r²SCAN-D4/SMD//B3LYP-D4 predicts that the aqueous cleavage of the Sn-N bond of Sn(OH)3-NHSn(OH)3 (a cluster model of the oxidised surface of a nitride of Sn) by OH⁻ (3 further explicit waters, etchant at 1 mol/L, hydrolysis) (remark: this method missed its lab check; includes the metal's uptake of water; the metal may hold too few waters; forms with a further bridge, which can be much lower, were left out) has a Gibbs free energy of the reactant complex relative to the separated reactants at 25 °C of -152.3 kJ mol⁻¹, a ΔG‡ (Sn–N cleavage, 25 °C, vs. separated reactants) of -97.8 kJ mol⁻¹ and a Gibbs energy ΔG of the post-reactive complex relative to the reactants at infinite separation (25 °C) of -151.5 kJ mol⁻¹. transition-state theory on optB88-vdW//r²SCAN+rVV10 gives the reaction Hf(NMe2)4 → C8H23HfN4* + H* (by C-H scission; Hf(NMe2)4 = tetrakis(dimethylamido)hafnium) at a full inhibitor layer of bis(dimethylamino)dimethylsilane (bound by SiMe2(NMe2)2 → SiC4H12N* + C2H6N*; 1.3 per nm²), less one molecule per cell, on W (110), bare (surface cell area 1.48 nm², p = 10 Pa) (remark: not checked against measurements; with estimated vibrations) an Ea(from adsorbed state, 250 °C) in the Arrhenius rate law of 0.43 eV, a decadic logarithm of the rate coefficient in s⁻¹ for reaction out of the adsorbed state at 250 °C of 9.0, a base-10 logarithm of the reverse rate coefficient in s⁻¹ at 250 °C of 4.6 and a log10 of the probability of reaction per gas-surface collision at 250 °C of 0.0. ωB97M-V with measured sublimation enthalpies and rev-vdW-DF2's formation energy of the solid gives the reaction Ni(CO)4(g) + SiH3CH3(g) → NiSi(s) + 4 CO(g) + H2(g) + CH4(g) (remark: this method missed its lab check) a ΔH(298 K) of reaction of -0.60 eV. RPBE on r²SCAN+rVV10 geometries predicts that a shorted capacitor of wurtzite Al0.67Sc0.33N (0001) between Pt(110) electrodes (8 cation planes thick, ordered alloy with zigzag chains of the rarer cation, fcc Pt strained to fit the film, abrupt single-domain model) (remark: the same calculation in HSE06 missed its lab check; the electrode is strained by up to 6.5%) has an electron barrier height for polarization directed away from the interface of 1.75 eV, an electron barrier Φe at the interface with positive bound polarization charge of 1.60 eV, a hole SBH at the interface on the tail side of the polarization vector of 1.12 eV and a Schottky barrier for holes ΦBp (P toward the contact) of 1.26 eV. PBEsol (partly with r²SCAN force constants) + T-matrix and Boltzmann transport predicts that a vacancy on O's site in rutile SnO2 in P42/mnm (charge +2, no free-carrier scattering, 1e20 defects/cm³) (remark: the same calculation in r2SCAN missed its lab check on dopants that give free carriers; the defect's scattering is probably a little low; a lower structure may have been missed; this charge state may not be the stable one) has an in-plane (⊥ c) lattice thermal conductivity at room temperature of 24.2 W/(m K) and a κL ∥ c at room temperature of 36.0 W/(m K). HSE06 (partly with r²SCAN force constants) + T-matrix and Boltzmann transport predicts that Te_C in zincblende SiC (q = +1, 1 unpaired spin, without phonon-carrier scattering) (remark: the same calculation in r2SCAN missed its lab check on dopants that give free carriers; the defect's scattering is probably a little low; leaves out scattering by the defect's spin or reorientation; may not be converged in the phonon mesh; rough, as it's largely extrapolated to long waves) has a lattice part of the thermal conductivity at room temperature with 1 × 10²¹ defects per cm³ of 55.4 W/(m K). r²SCAN-D4//ωB97X-D3(BJ) predicts that the gas-phase reaction e + Mo(C6H6)(CO)2 → C6H6⁺ + Mo(CO)2 + 2e (remark: not checked against measurements; a ground state's spin is unsure) has a thermochemical threshold Eth(0 K) of 11.85 eV. transition-state theory on ωB97M-V//r²SCAN+rVV10 gives the reaction O-[C3H9Si]* + SiH2(NEt2)2 → O-SiH2(NEt2)* + [C3H9Si]NEt2 (SiH2(NEt2)2 = bis(diethylamino)silane) at a full inhibitor layer of (dimethylamino)trimethylsilane (bound by SiMe3(NMe2) + H* → SiC3H9* + C2H7N; 2.8 per nm²), less one molecule per cell, on a-SiO2 slab with 4.1 surface OH per nm² (surface cell area 1.45 nm², p = 10 Pa) (remark: not checked against measurements; from a constrained structure, not a true saddle; one patch of a glass that a learned potential made; the slab has a lower form; with estimated vibrations) a decadic logarithm of the rate coefficient in s⁻¹ for reaction out of the adsorbed state at 250 °C of -8.5.